Computed values

- m-hafnium(IV) oxide, biaxially strained by +3% in the (001) plane, cell otherwise fixed: PET-OMat-S (machine-learned potential) elastic strain energy 31.25 meV/atom, direction-averaged in-plane stress σ_ip (positive for tension) 13.09 GPa
- CuInSn2O6 (space group Pmm2, No. 25): MACE-MPA-0 (machine-learned potential) cell volume per atom 14.6 A^3/atom
- Hf3CoNi2P3 (space group Amm2, No. 38): PET-OMat-S (machine-learned potential) cell volume per atom 13.9 A^3/atom
- wurtzite aluminium nitride (space group P63mc, No. 186): rev-vdW-DF2 calculated band gap 4.18 eV [lab value: band gap = 6.2 eV (wurtzite, 300 K, direct)]
- MnBi2Te4, free-standing 2D crystal: PBE EA 3.92 eV
- KCoO2 (space group I-4, No. 82), biaxially strained by +1.5% in the (001) plane: PBEsol+U calculated band gap 1.15 eV
- EuSnNAs (space group P3m1): SevenNet-0 (machine-learned potential) E_form -0.07 eV atom⁻¹
- Mo2NbCN2 (space group P3m1, No. 156): PET-OMAD-S (machine-learned potential) stiffness matrix element C44 159.1 GPa, ν_H 0.274, aggregate compressional wave velocity V_P 7.858 km s⁻¹, polycrystalline shear wave velocity 4.382 km s⁻¹, Debye temperature Θ_D from the average sound velocity 668.4 K